Within r²SCAN+rVV10, ordered Cs0.5Rb0.375Na0.125H (R-3m) is found to have a valence-band separation Ev1 − Ev2 of 0.13 eV.
HfTiRu (Imma) was studied in r²SCAN, where its mean atoms-in-molecules (AIM) basin volume for Hf equals 16.0 Å^3, its mean atoms-in-molecules (AIM) basin volume for Ti equals 12.2 Å^3 and its mean atoms-in-molecules (AIM) basin volume for Ru equals 23.1 Å^3.
IrPt4Cu3 (I4/mmm) was studied in r²SCAN, where its DOS at the Fermi level equals 0.51 per eV per atom.
Within r²SCAN, Lu5Os2O12 (C2/m) is found to have an E_hull of 0.0 meV/atom, an energy of cohesion of 6.73 eV atom⁻¹, a crystallographic density Dx of 10.14 g/cm³ and a DFT+SOC formation energy of -2.943 eV atom⁻¹.
Ni4In3Ga2 (C2/m) was studied in r²SCAN, where its Vzz(Ga) equals 14.6 ×10²¹ V/m², its electric field gradient asymmetry η at the gallium nucleus equals 0.28, its magnitude of the Ga quadrupole coupling constant equals 60.2 MHz and its highest NQR transition frequency for Ga equals 30.5 MHz.
BeN6O14 (Fdd2) was studied in r²SCAN+rVV10, where its average electron effective mass equals 34.00 mₑ.
MgNiP2O7 (P-1) was studied in r²SCAN+U, where its E_hull equals 34 meV/atom and its crystallographic density Dx equals 3.55 g/cm³.
CaBiTeO6 (P-31c) was studied in r²SCAN, where its slope of ln(magnetic moment) vs. ln(volume) equals 0.00 and its hydrostatic bulk modulus equals 80.0 GPa.
Within r²SCAN+rVV10, Bi3InTe4 (I4/mmm) is found to have an interband ε2 at 3 eV of 8.2 and an interband ε2 at 5 eV of 2.1.
PbErCuSe3 (Pnma) was studied in r²SCAN, where its average electron effective mass equals 0.59 mₑ.
Within r²SCAN+rVV10, VHSe (P2_1/m) is found to have a volume of 14.3 Å³/atom.
Within r²SCAN, ordered Mg0.8Zn0.2Pt (P4/mmm) is found to have a single-crystal elastic constant C11 of 258 GPa, a single-crystal elastic constant C12 of 74.3 GPa, a single-crystal elastic constant C13 of 121 GPa, a single-crystal elastic constant C33 of 182 GPa, a single-crystal elastic constant C44 of 87.9 GPa and a single-crystal elastic constant C66 of 64.8 GPa.